## AgInSe₂ (silver indium selenide) (space group R3̄m)
r2SCAN meta-GGA results
density: 7.00 g/cm³
energy above competing phases: 66 meV/atom
cohesive energy: 3.05 eV/atom
measured: AgInSe2 (I-42d): cohesive energy 3.122 eV per atom (heat of atomization); AgInSe2 (chalcopyrite, I-42d): density 5.81 g/cm³ (X-ray)

## ScIn2Se4 (space group R-3m)
r2SCAN+rVV10 results
density: 5.12 g/cm³
energy above competing phases: 107 meV/atom
cohesive energy: 3.93 eV/atom
states at Fermi level: 0.53 per eV per atom